First-principles data

Mn9Be5Si13 (#107) by r2SCAN -> formation energy -0.27 eV per atom
elpasolite Cs2NaLaBr6 (Fm-3m) by HSEsol -> theoretical band gap 5.48 eV
NaBa2NpO6 (Fm-3m) by r2SCAN -> formation energy -2.90 eV per atom
Cs2NiSb2 (#152) by HSE06 -> theoretical band gap 0.34 eV
Sc2Ni2Sn (#127) by PBE -> shear modulus 40 GPa, Young's modulus 106 GPa
Au3P3H4 (#15) by r2SCAN -> net magnetic moment 0.00 μB per atom
Mn2Fe3Ti3O12 (P1) by r²SCAN+U -> volume 10.6 Å³ per atom
PbCr2O4 (#13) by r²SCAN+U -> largest atomic moment 2.43 μB, magnetisation 0.00 T, lead of parallel spins over the best other order -18.4 meV per magnetic atom
CsTiCl4 (#123) by r²SCAN+U+rVV10 -> largest atomic moment 0.82 μB, magnetisation 0.00 T, lead of parallel spins over the best other order -26 meV per magnetic atom
Sc3Co4Al (#139) by PBE -> volume 14.2 Å³ per atom
tin tetraborate (#31) by r2SCAN -> net magnetic moment 0.00 μB per atom
TlVF3 (#186) by r²SCAN+U -> net magnetic moment 0.00 μB per atom
Li4MnNH3 (#59) by r²SCAN+rVV10 -> theoretical band gap 0.00 eV
CuFeO(AsO4) (Pnma) by r2SCAN -> largest altermagnetic splitting 0.15 eV, mean altermagnetic splitting 0.015 eV, lead of the best altermagnetic order over the best other 0.8 meV per magnetic atom
HoPtSi (#62) by PBE -> volume 18.6 Å³ per atom
Sr2Gd3Mg4 (#139) by PBE -> formation energy -0.07 eV per atom